First-principles data

## orthorhombic ScTi₂N₂ (space group Immm, No. 71)
r²SCAN results
ΔH_f: -1.70 eV per atom

## TiN (100) on an AlTi₄N₃ (0001) substrate
r2SCAN+rVV10 results
work of separation W_sep: 3.10 J/m2
shortest interatomic distance across the interface: 2.11 Å
V_CPD: -1.99 eV

## KTa0.75Sb0.25O3/YInO3 on YInO3(001)
a dielectric-dependent hybrid with spin–orbit coupling results
remark: this method failed a lab check: barrier for electrons
conduction band offset ΔE_c (positive if lower in the first layer): 1.14 eV

## RbLuS₂ (101̄4) on a SnS₂ (0001) substrate
r2SCAN+rVV10 results
work of separation W_sep: 0.270 J/m2
shortest interatomic distance across the interface: 3.29 Å
interface dipole: -0.502 eV

## SnSb₂Te₄/In2Se3-oct heterobilayer
r2SCAN+rVV10 with HSE06 band edges results
remark: unreliable, as it has next to no gap
conduction band offset ΔE_c (positive if lower in the bottom layer): 0.776 eV

## Pm-3m Sc3InN(110) on Pm-3m LaAlO3(110), fit 2
r2SCAN+rVV10 results
shortest interatomic distance across the interface: 2.07 Å
interface dipole: 0.121 eV

## ZrSi₂ (010) on a NiSi (001) substrate
r2SCAN+rVV10 results
work of separation W_sep: 3.26 J/m2
shortest interatomic distance across the interface: 2.28 Å
V_CPD: -0.0690 eV

## CaCl₂ (010) on a B₆P (101̄1) substrate, coincidence cell 2
r2SCAN+rVV10 results
work of separation W_sep: 0.641 J/m2
shortest interatomic distance across the interface: 1.89 Å
interface dipole: -1.02 eV

## CaPdF₆ (011̄2) on a CaF₂ (110) substrate
r2SCAN+rVV10 results
work of separation W_sep: 0.529 J/m2
shortest interatomic distance across the interface: 2.20 Å
interface dipole: 1.48 eV

## P-31m PbSb2O6(10-11) on Cmcm NaAlF4(010), fit 2
r2SCAN+rVV10 with HSE06 band edges results
valence band offset ΔE_v (positive if lower in the substrate): 3.56 eV
conduction band offset ΔE_c (positive if lower in the substrate): -2.52 eV

## GeSe (100) on a trigonal SiO₂ (101̄1) substrate, coincidence cell 2
r2SCAN+rVV10 results
shortest interatomic distance across the interface: 1.81 Å

## NbRh₃ (110)/SnSb₂Te₄ (0001)
r2SCAN+rVV10 with HSE06 band edges results
remark: this method failed a lab check: a barrier's change between two metals on one substrate
electron injection barrier: -0.0105 eV
hole injection barrier: 0.229 eV

## Ru (0001) on a NaYS₂ (0001) substrate
r2SCAN+rVV10 results
remark: this method failed a lab check: work of separation
work of separation W_sep: 0.463 J/m2

## NiS (101̄1)/AlTaO₄ (010)
r2SCAN+rVV10 with HSE06 band edges results
remark: this method failed a lab check: a barrier's change between two metals on one substrate
electron injection barrier: 2.40 eV
hole injection barrier: 2.59 eV

## Pt₃Al/a-SiO₂ stack
r²SCAN results
remark: a learned potential made the glass
metal gate effective work function: 4.84 eV
vacuum work function of the electrode cleaved from the insulator: 5.13 eV
ideal work of separation with unrelaxed surfaces: 0.465 J/m2

## hexagonal AlHf₄N₃ (space group P6₃/mmc, No. 194)
r²SCAN results
volume: 13.6 A^3/atom

## Fm-3m Al(110) on Cmc21 SrBi2Ta2O9(100), fit 2
r2SCAN+rVV10 results
shortest interatomic distance across the interface: 1.77 Å
interface dipole: -1.10 eV

## Ge (111) on a tetragonal ZrO₂ (100) substrate, coincidence cell 2
r2SCAN+rVV10 results
work of separation W_sep: 1.09 J/m2
shortest interatomic distance across the interface: 1.81 Å
interface dipole: 1.60 eV

## YNiSb (110) on top of CuInS₂ (110)
r2SCAN+rVV10 with HSE06 band edges results
valence band offset ΔE_v (positive if lower in the substrate): 0.749 eV
conduction band offset ΔE_c (positive if lower in the substrate): -0.0389 eV

## W on Ga2AsP(001)
r2SCAN with HSE06 band edges results
remark: this method failed a lab check: a barrier's change between two contacts on one III–V crystal; this method failed a lab check: a barrier's change between two nitrides or other such compounds on Si or Ge
electron injection barrier: 1.11 eV
hole injection barrier: 0.696 eV

## TmIn₃ (100) on a GdInO₃ (101̄0) substrate
r2SCAN+rVV10 results
remark: this method failed a lab check: work of separation
work of separation W_sep: 2.32 J/m2

## PtSSe on WSi2N4
r2SCAN+rVV10 with HSE06 band edges results
remark: this method failed a lab check: barrier for holes
valence band offset ΔE_v (positive if lower in the top layer): 0.284 eV

## cubic BN (100) on a monoclinic HfZrO₄ (001) [ferroelectric hafnia (100)] substrate
r2SCAN+rVV10 results
work of separation W_sep: 4.86 J/m2
shortest interatomic distance across the interface: 1.53 Å
interface dipole: 3.38 eV

## NiSi (111) on an Al₅C₃N (0001) substrate
r2SCAN+rVV10 results
shortest interatomic distance across the interface: 2.01 Å
interface dipole: 1.20 eV